| crystal | space group | measured | functional | shear modulus G [GPa] | elastic modulus (E) [GPa] |
|---|---|---|---|---|---|
| AgNdCl4 | P-1 | - | r²SCAN+rVV10 | 9 | 24 |
| Pd3Te2 | R32 | - | r²SCAN | 33 | 88 |
| NaLaSb2O7 | Imma | - | r²SCAN | 95 | 236 |
| Zr6Th2SrN9 | C2/m | - | r²SCAN | 138 | 342 |
| TiCu3O4 | P2/m | - | r²SCAN+U+rVV10 | 42 | 115 |
| DyKSe2 | R-3m | - | r²SCAN+rVV10 | 28 | 69 |
| Mo2W3Nb | Imma | - | r²SCAN | 129 | 336 |
| TcRe3C2 | Pmn2_1 | - | r²SCAN | 268 | 660 |
| MnNiO3 | R3c | - | r²SCAN+U | 119 | 300 |
| Ti2CeO6 | C2/m | - | r²SCAN+rVV10 | 65 | 172 |
| CaSi2B2O8 | Pnma | shear modulus 64.2 GPa (danburite, single crystal, 298 K, isotropic average) | r²SCAN | 69 | 171 |
| MgAlBO4 | Pnma | - | r²SCAN | 122 | 299 |
| BaC2O2N2 | R-3c | - | r²SCAN | 12 | 35 |
| ScWMn2 | Fm-3m | - | GGA-PBEsol | 81 | 216 |
| Fe2Ca2O5 | Pbam | - | r²SCAN+U | 49 | 130 |
| Ti13W2O32 | C2 | - | r²SCAN+rVV10 | 87 | 227 |
| WSc2O6 | P2_12_12_1 | - | r²SCAN | 72 | 190 |
| CuPt-ordered GaAs0.5P0.5 | R3m | - | r²SCAN | 52 | 129 |
| CuCa2Si3 | P6/mmm | - | r²SCAN | 57 | 136 |
| VO2F·H2O | Pc | - | r²SCAN+rVV10 | 31 | 74 |
| CoLaSi2 | Cmcm | - | r²SCAN | 62 | 156 |
| Hf5C4N | R-3m | - | r²SCAN | 200 | 474 |
| Ti3SiB4 | P-6m2 | - | r²SCAN | 190 | 439 |
| RbGeB3O7 | Pna21 | - | r²SCAN | 23 | 56 |
| Ir4Zr2Li3Te12 | P2/m | - | r²SCAN+D4 | 19 | 49 |
| ThCr2Si2-type SrCo2Si2 | I4/mmm | - | r²SCAN | 67 | 159 |
| monoclinic AgO | - | - | r²SCAN | 20 | 55 |
| MoTa2C3 | I4/mmm | - | r²SCAN | 208 | 518 |
| Zn2MgAs2 | P-3m1 | - | r²SCAN | 36 | 92 |
| Mg6Cu16Si7 | Fm-3m | - | r²SCAN | 66 | 167 |
| Ta2Ir2Ba3KO12 | Pn-3m | - | GGA-PBEsol | 99 | 254 |
| SiBCP | P3m1 | - | r²SCAN | 172 | 397 |